C-type yttrium(III) oxide, defect pair of Y-site Al and the O vacancy, charge +1, spin 1/2, on the Y site with 6 O at a mean 2.28 Å, about C1 symmetry, nucleus: Y with 5 O at 2.20 to 2.34 Å, 4.1 Å from the atom with the most spin
functional: HSE06
Voronoi spin population of the atom: 0.218 electrons
l = 0 projected spin population in the atom's PAW sphere: 0.015 electrons
site-projected net spin of p character (PAW sphere): 0.037 electrons
Nd↑ − Nd↓ in the atom's PAW sphere: 0.061 electrons
Nf↑ − Nf↓ in the atom's PAW sphere: 0.002 electrons

monoclinic hafnium dioxide [#14], defect pair of Hf-site Ca and Hf-site W, charge -1, spin 1/2, about C1 symmetry, nucleus: Hf with 7 O at 2.03 to 2.33 Å, 3.4 Å from the atom with the most spin
functional: PBEsol on HSE06 geometries
Voronoi spin population of the atom: 0.013 electrons

4H-silicon carbide, Rh interstitial, 4H polytype, charge +2, spin 1/2, about Cs symmetry, nucleus: Rh with 6 C at 2.16 to 2.32 Å and 5 Si at 2.16 to 2.63 Å, part of the defect and with the most spin
functional: DD-PBE0 on HSE06 geometries
Voronoi spin population of the atom: 0.501 electrons

diamond cubic Si [Fd-3m], Au on Si's site next to Sb on Si's site, charge -1, spin 1/2, about Cs symmetry, nucleus: Au with 3 Si at 2.35 to 2.37 Å and 1 Sb at 2.64 Å, part of the defect and with the most spin
functional: PBEsol on HSE06 geometries
Voronoi spin population of the atom: 0.155 electrons

zinc-blende GaP [F-43m], Sn on P's site, charge 0, spin 1/2, about C1 symmetry, nucleus: Sn with 4 Ga at 2.52 to 2.66 Å, part of the defect and with the most spin
functional: r2SCAN on HSE06 geometries
Voronoi spin population of the atom: 0.260 electrons

gallium(III) nitride, defect pair of Ga-site Mn and N-site P, charge +2, spin 1, about C3v symmetry, nucleus: Mn with 3 N at 1.80 Å and 1 P at 2.16 Å, part of the defect and with the most spin
functional: HSE06
Voronoi spin population of the atom: 2.360 electrons
l = 0 projected spin population in the atom's PAW sphere: 0.020 electrons
site-projected net spin of p character (PAW sphere): -0.008 electrons
Nd↑ − Nd↓ in the atom's PAW sphere: 2.309 electrons

HfZrO4 [Pc], F on O's site next to La on Zr's site, polar orthorhombic phase, Hf and Zr in alternate (001) planes, charge -1, spin 1/2, on the O site with 1 Hf and 2 Zr at a mean 2.11 Å, about C1 symmetry, nucleus: Zr with 6 O at 2.11 to 2.42 Å and 1 F at 2.17 Å, with the most spin
functional: HSE06
remark: this charge is never the stable one
Voronoi spin population of the atom: 0.479 electrons
l = 0 projected spin population in the atom's PAW sphere: 0.040 electrons
site-projected net spin of p character (PAW sphere): -0.001 electrons
Nd↑ − Nd↓ in the atom's PAW sphere: 0.367 electrons
Nf↑ − Nf↓ in the atom's PAW sphere: 0.001 electrons

α-quartz silicon dioxide, Si-site Cd, charge +1, spin 3/2, about C1 symmetry, nucleus: Si with 4 O at 1.60 to 1.67 Å, 1.67 Å from the atom with the most spin
functional: PBEsol on HSE06 geometries
remark: a lower, rearranged state exists
Voronoi spin population of the atom: 0.002 electrons

Si2N2O [Cmc21], B on Si's site next to C on N's site, charge -1, spin 1/2, about C1 symmetry, nucleus: Si with 1 O at 1.63 Å and 3 N at 1.70 to 1.74 Å, 4.2 Å from the atom with the most spin
functional: DD-PBE0 on HSE06 geometries
Voronoi spin population of the atom: 0.003 electrons

germanium, substitutional vanadium impurity, at the measured lattice, charge -1, spin 1, about Td symmetry, nucleus: Ge with 4 Ge at 2.44 to 2.45 Å, 6.19 Å from the atom with the most spin, mean of 12 alike
functional: PBEsol on HSE06 geometries
Voronoi spin population of the atom: -0.002 electrons

zircon (ZrSiO4), defect pair of O-site N and Zr-site Y, charge 0, spin 1, about Cs symmetry, nucleus: O with 1 Si at 1.60 Å and 2 Zr at 2.14 to 2.28 Å, 2.7 Å from the atom with the most spin, mean of 2 alike
functional: r2SCAN on HSE06 geometries
Voronoi spin population of the atom: 0.038 electrons

monoclinic zirconium oxide [#14], defect pair of Zr-site La and O-site N, charge +3, spin 1/2, on the O site with 3 Zr at a mean 2.09 Å, about C1 symmetry, nucleus: Zr with 7 O at 2.02 to 2.30 Å and 1 N at 2.58 Å, 2.58 Å from the atom with the most spin
functional: r2SCAN on HSE06 geometries
Voronoi spin population of the atom: 0.003 electrons